{"formula": "SiH₃(NiPr₂) on hydroxylated h-La₂O₃(0001) (10.0 OH/nm²)", "case": "undissociated, 0.83 molecules/nm²", "xc": "RPBE-D3//r²SCAN+rVV10", "remark": "not checked against measurements; one of several forms of this termination; the surface is metastable, as it has a lower form", "adsorbate binding energy Eb (more negative = stronger binding) [eV]": -0.76}
{"formula": "MoF₆ adsorbed on Mo(110) already carrying 10.7 NH adsorbates per square nanometre", "case": "1.12 nm² surface supercell", "xc": "optB88-vdW//rev-vdW-DF2", "remark": "the same calculation in rev-vdW-DF2 missed its lab check on clean surfaces", "adsorption energy ΔE_ads (exothermic negative) [eV]": -2.75, "change in adsorption energy relative to the clean surface (positive = weaker binding) [eV]": 0.06}